{"formula": "CrMn2Pd", "sg": "Fm-3m, cubic", "xc": "PBEsol", "remark": "doubtful", "V/N [A^3/atom]": 13.1}